Calculated properties

With SevenNet-0 (machine-learned potential), we obtain for the (110) surface of Ti5Fe4Rh in P4/mmm (8.3 Å film) a specific surface energy of 1.9 J m-2. With BEEF-vdW, we obtain for the (110) surface of Ti2NiAu in P4mm (4.5 Å film) (remark: doubtful: it includes the strain energy of another functional's geometry) a specific surface energy of 1.6 J m-2. Calculations on the Sb6S2Te7 (110) surface in C2/m (8.2 Å slab) with GGA-PBEsol yield a specific surface energy of 0.3 J m-2. With GGA-PBEsol, we obtain for the Eu2RuH6 (110) surface in Fm-3m (5.2 Å slab) a specific surface energy of 0.8 J m-2.